SnSSe, sheet, on the lattice of TiSSe / HSE03 / computed minimum direct energy gap 1.833 eV
K2NiF4-type Ca2SiO4 in I4/mmm, -1% biaxial strain in the (110) plane / DFT (PBEsol) / ε(0) 15.0
InBeN in P2_1/c, constrained to the LiBeN lattice / DFT (PBEsol) / DOS near EF (about ±0.4 eV) 0.137 states/eV per atom
CuAu-I GaAlAs2, uniaxial strain ∥ [001]: -1% / PBE+D3(BJ) / average volume per atom 22.9 Å3/atom